DFT results

an O vacancy near the interface of orthorhombic HfO2(100) on amorphous Al2O3, 1.0 Å into the amorphous Al2O3 from interface 2, at a site bonded to 2 Al + 1 Hf
functional: r²SCAN
remark: one site in one model; shallow levels aren't counted; a lower structure may be missing
stable charge with the Fermi level at the VBM of orthorhombic HfO2: 2 e
stable charge with the Fermi level at the CBM of orthorhombic HfO2: 0.00 e

O vacancy with 2 La in place of 2 Hf beside it near the interface of orthorhombic HfO2(100) on amorphous SiO2, at a depth of 0.7 Å in orthorhombic HfO₂, measured from interface 1
functional: HSE06
remark: one site in one model; shallow levels aren't counted; includes a wider rearrangement of the stack
stable charge with the Fermi level at the VBM of orthorhombic HfO2: 0.00 e
stable charge with the Fermi level at the CBM of orthorhombic HfO2: -2 e